{"formula": "Zr3TlS", "sg": "Cmcm", "xc": "r²SCAN", "states at Fermi level with spin-orbit coupling [per eV per atom]": 0.67}
{"formula": "YPtCu", "sg": "P-6m2", "xc": "r²SCAN", "states at Fermi level with spin-orbit coupling [per eV per atom]": 0.60, "cohesive energy with spin-orbit coupling [eV/atom]": 5.16}
{"formula": "Ti6AuAl5", "sg": "P2/m", "xc": "r²SCAN", "states at Fermi level with spin-orbit coupling [per eV per atom]": 0.56}
{"formula": "Pd3Ag3Au2", "sg": "Pmmm", "xc": "r²SCAN", "states at Fermi level with spin-orbit coupling [per eV per atom]": 0.32}
{"formula": "Sr3La4Te8", "sg": "C2/m", "xc": "r2SCAN+rVV10", "states at Fermi level with spin-orbit coupling [per eV per atom]": 0.34}
{"formula": "Mg2NiRuSb2", "sg": "Ibam", "xc": "r²SCAN", "states at Fermi level with spin-orbit coupling [per eV per atom]": 0.45}
{"formula": "TlCrBr3", "sg": "Pm-3m", "xc": "r2SCAN+U+rVV10", "states at Fermi level with spin-orbit coupling [per eV per atom]": 0.16}
{"formula": "Rb5Hg2F12", "sg": "C2/m", "xc": "r²SCAN", "states at Fermi level with spin-orbit coupling [per eV per atom]": 0.22}
{"formula": "ScNi12Sn3", "sg": "P4/mmm", "xc": "r²SCAN", "states at Fermi level with spin-orbit coupling [per eV per atom]": 0.58}
{"formula": "Hf5TaRh4", "sg": "P4/mmm", "xc": "r²SCAN", "states at Fermi level with spin-orbit coupling [per eV per atom]": 0.67, "cohesive energy with spin-orbit coupling [eV/atom]": 6.59}
{"formula": "Pt2RhIn", "sg": "P4/mmm", "xc": "r²SCAN", "states at Fermi level with spin-orbit coupling [per eV per atom]": 0.85}
{"formula": "IrAu2Sn6", "sg": "Immm", "xc": "r²SCAN", "states at Fermi level with spin-orbit coupling [per eV per atom]": 0.42}
{"formula": "Nb2WB2", "sg": "P4/mbm", "xc": "r²SCAN", "states at Fermi level with spin-orbit coupling [per eV per atom]": 0.23, "cohesive energy with spin-orbit coupling [eV/atom]": 7.22}
{"formula": "YPt5", "sg": "P6/mmm", "xc": "r²SCAN", "states at Fermi level with spin-orbit coupling [per eV per atom]": 0.67, "cohesive energy with spin-orbit coupling [eV/atom]": 5.69}
{"formula": "Mg5Ir3", "sg": "Cmmm", "xc": "r²SCAN", "states at Fermi level with spin-orbit coupling [per eV per atom]": 0.27, "cohesive energy with spin-orbit coupling [eV/atom]": 3.75}
{"formula": "TaSe3", "sg": "Pmmn", "xc": "r2SCAN+rVV10", "states at Fermi level with spin-orbit coupling [per eV per atom]": 0.35}